| Formula | Method | Remark | Result |
|---|---|---|---|
| In-site Ag in free-standing InSe single layer | hybrid DFT (HSE06) | a lower bound, as the guest's own compounds aren't counted; not checked against measurements | E^f(q = 0) at the In-rich limit, Ag chemical potential set by bulk fcc Ag 1.69 eV; E^f(q = 0) at the Se-rich limit, Ag chemical potential set by bulk fcc Ag 0.40 eV |
| S-site O₂ substitutional in a freestanding trigonal-prismatic (2H) MoS₂ monolayer | hybrid DFT (HSE06) | not checked against measurements | neutral formation energy with elemental references O₂ gas and α-sulfur -1.34 eV |
| Te-site SH substitutional in a freestanding trigonal-prismatic (2H) MoTe₂ monolayer | hybrid DFT (HSE06) | not checked against measurements | formation energy when neutral (from α-S, H2 gas and solid Te) -0.12 eV |
| Ge on B's site beside an adatom of H in free-standing monolayer h-BN | rev-vdW-DF2 | depends on the cell's size; a lower bound, as the guest's own compounds aren't counted; not checked against measurements | formation energy when neutral (B-rich, with Ge from diamond-structure Ge and H from H2 gas) 3.55 eV; formation energy when neutral (N-rich, with Ge from diamond-structure Ge and H from H2 gas) 1.00 eV |
| O on Se's site beside a vacancy of Se across the layer in free-standing monolayer 2H-MoSe₂ | hybrid DFT (HSE06) | not checked against measurements | neutral-state formation energy with gaseous O₂ and solid selenium as the reference phases 1.47 eV |
| Ti on Zr's site in free-standing monolayer 1T-ZrS2 | rev-vdW-DF2 | a lower bound, as the guest's own compounds aren't counted; not checked against measurements | formation energy of the neutral defect (Zr-rich, Ti from hcp Ti) 0.95 eV; formation energy of the neutral defect (S-rich, Ti from hcp Ti) -3.75 eV |
| Ta_W–H_ad complex in free-standing monolayer 2H-WS₂ | hybrid DFT (HSE06) | the same atoms are lower as another defect; a lower bound, as the guest's own compounds aren't counted; not checked against measurements | E_form (neutral, W-rich, Ta ref. bcc Ta, H ref. H₂ gas) -0.31 eV; E_form (neutral, S-rich, Ta ref. bcc Ta, H ref. H₂ gas) -3.06 eV |
| vacancy of P beside a vacancy of P across the layer in free-standing monolayer phosphorene | r2SCAN+rVV10 | depends on the cell's size; not checked against measurements | formation energy when neutral (from black P) 2.39 eV; formation energy when neutral (with P from the monolayer itself) 2.57 eV |
| selenium ad-atom on a single freestanding sheet of 2H-phase WSe₂ | hybrid DFT (HSE06) | not checked against measurements | E_f(q = 0), referenced to bulk Se 1.43 eV; formation energy of the neutral defect under W-rich conditions 2.40 eV; formation energy of the neutral defect under Se-rich conditions 1.43 eV |
| Te substituting for Se in free-standing monolayer 1T-SnSe₂ | r2SCAN+rVV10 | not checked against measurements | E_form of the neutral defect relative to elemental solid Te and solid Se 0.56 eV |
| C on S's site in free-standing monolayer 1T-SnS2 | rev-vdW-DF2 | not checked against measurements | formation energy when neutral (from graphite and α-S) 4.58 eV |
| (O₂)_Se defect in isolated 1L 1T-HfSe₂ | r2SCAN+rVV10 | depends on the cell's size; the same atoms are lower as another defect; a lower bound, as the guest's own compounds aren't counted; not checked against measurements | neutral-state formation energy, Hf-rich, relative to O₂ gas for O -6.74 eV; neutral-state formation energy, Se-rich, relative to O₂ gas for O -4.53 eV |
| C on Se's site in free-standing monolayer GaSe | r2SCAN+rVV10 | a lower bound, as the guest's own compounds aren't counted; not checked against measurements | formation energy in the neutral charge state in the Ga-rich limit, with C referenced to graphite 3.06 eV; formation energy in the neutral charge state in the Se-rich limit, with C referenced to graphite 4.32 eV |
| Ga-site Si in free-standing GaS single layer | rev-vdW-DF2 | a lower bound, as the guest's own compounds aren't counted; not checked against measurements | E_form of the neutral defect, Ga-rich, Si reference: diamond-structure bulk 1.86 eV; E_form of the neutral defect, S-rich, Si reference: diamond-structure bulk 0.58 eV |
| vanadium on Hf's site beside a vacancy of S in free-standing monolayer 1T-HfS2 | hybrid DFT (HSE06) | a hybrid suits the metal reservoir poorly; not checked against measurements | formation energy when neutral (from bcc V, hcp Hf and α-S) 4.02 eV |
| vacancy of S in free-standing monolayer MoSSe (Janus 2H) | hybrid DFT (HSE06) | not checked against measurements | E_form of the neutral defect relative to bulk α-S 3.15 eV |
| Cl-for-S substitution in suspended single-layer SnS with puckered (phosphorene-like) structure | hybrid DFT (HSE06) | depends on the cell's size; a lower bound, as the guest's own compounds aren't counted; not checked against measurements | neutral-state formation energy, Sn-rich, relative to Cl₂ gas for Cl -0.20 eV; neutral-state formation energy, S-rich, relative to Cl₂ gas for Cl 0.62 eV |
| H adatom on freestanding monolayer 1T-PtS₂ | r2SCAN+rVV10 | not checked against measurements | neutral-state formation energy with gaseous H₂ as the reference phase 0.78 eV |
| Cl on N's site in free-standing monolayer ZrNCl (β) | rev-vdW-DF2 | depends on the cell's size; a carrier spreads over the cell; the same atoms are lower as another defect; not checked against measurements | formation energy when neutral (from Cl2 gas and N2 gas) 3.18 eV |
| Sn substituting for Se in free-standing monolayer 1T-PtSe₂ | hybrid DFT (HSE06) | a hybrid suits the metal reservoir poorly; a lower bound, as the guest's own compounds aren't counted; not checked against measurements | zero-charge defect formation energy, platinum-rich growth conditions, α phase of tin as reference 0.84 eV; zero-charge defect formation energy, selenium-rich growth conditions, α phase of tin as reference 1.62 eV |
| O_ad on free-standing puckered single-layer GeS | rev-vdW-DF2 | the same atoms are lower as another defect; depends on the cell's size; not checked against measurements | neutral-state formation energy with gaseous O₂ as the reference phase -1.30 eV |
| S substituting for Se in free-standing monolayer 1T-ZrSe₂ | hybrid DFT (HSE06) | not checked against measurements | formation energy when neutral (from α-S and solid Se) -0.30 eV |